First-principles data

WNbGe2Si2 in #12 by PET-OMAD-S (machine-learned potential) → enthalpy of formation -0.35 eV/atom
Co3Ni3Ge2Si4 in Pm by DFT (r2SCAN) → enthalpy of formation -0.25 eV/atom
Si3Bi4 in P-43m by SCAN → enthalpy of formation 0.38 eV/atom
Nb2Ta3Mo4 in P-3m1 by DFT-PBEsol → enthalpy of formation -0.15 eV/atom
Al3Co4Ti in #139 by DFT (r2SCAN) → enthalpy of formation -0.58 eV/atom
Ge2Zn2SeTe3 in #156 by rev-vdW-DF2 → enthalpy of formation -0.11 eV/atom
Sr2AuZn3 in Imm2 by DFT-PBEsol → enthalpy of formation -0.37 eV/atom
TlNa2SbO4 in #121 by LAK → enthalpy of formation -1.65 eV/atom
Ti2ZrMoSe8 in C2/m by rVV10 → enthalpy of formation -0.93 eV/atom
CsBrF2 in #166 by DFT (r2SCAN) → enthalpy of formation -1.95 eV/atom
Al5CuSe8 in #216 by AM05 (remark: doubtful: it includes the strain energy of another functional's geometry) → enthalpy of formation -0.75 eV/atom
KCaSbBr2Cl4 in C2 by DFT-PBEsol → enthalpy of formation -1.63 eV/atom
Ge4SiC5 in #160 by r2SCAN+rVV10 → enthalpy of formation 0.80 eV/atom
Cu4Cd3Rh in #139 by hybrid DFT (HSE06) → enthalpy of formation -0.02 eV/atom
In4Sb2Se9 in #8 by MS-PBEl (remark: doubtful: it includes the strain energy of another functional's geometry) → enthalpy of formation -0.37 eV/atom
TaCo6Ag5 in Cmmm by PET-OMat-S (machine-learned potential) → enthalpy of formation 0.37 eV/atom
Ni2Co2GeSi in #99 by DFT (r2SCAN) (remark: doubtful) → enthalpy of formation -0.17 eV/atom
Hf5C4O in #71 by MACE-MPA-0 (machine-learned potential) → enthalpy of formation -1.40 eV/atom
SnZrPb2O6 in #99 by DFT-PBEsol → enthalpy of formation -2.03 eV/atom
Al3Ni4W in #139 by PET-OMat-S (machine-learned potential) → enthalpy of formation -0.40 eV/atom
Ta2InAlO8 in #8 by DFT (r2SCAN) → enthalpy of formation -2.87 eV/atom
BaGeTeO6 in P-6c2 by SevenNet-l3i5 (machine-learned potential) → enthalpy of formation -1.80 eV/atom
Sc3Ga2Al3N8 in Cmm2 by DFT-PBEsol → enthalpy of formation -1.30 eV/atom
CdAuAgSiS4 in #82 by DFT-PBEsol → enthalpy of formation -0.39 eV/atom
ScNiO3 in R-3c by hybrid DFT (HSE06) (remark: doubtful: it includes the strain energy of another functional's geometry) → enthalpy of formation -2.25 eV/atom
Ca3PbO4 in #221 by PBEsol+D3 → enthalpy of formation -2.68 eV/atom
CoTi3Zr3SeS in #174 by DFT-PBEsol → enthalpy of formation -0.90 eV/atom
InTlKF7 in #74, Imm2 configuration, 0% heteroatomic pairs by hybrid DFT (HSE06) → enthalpy of formation -2.42 eV/atom
YScN2 in R-3m by PET-MAD-S 1.6 (machine-learned potential) → enthalpy of formation -2.06 eV/atom
Co5Ru in #189 by DFT (r2SCAN) → enthalpy of formation 0.10 eV/atom
ZnPd3Lu2Si4 in #115 by hybrid DFT (HSE06) → enthalpy of formation -0.84 eV/atom
VMn2Si in P4/mmm by DFT (r2SCAN) (remark: doubtful) → enthalpy of formation -0.32 eV/atom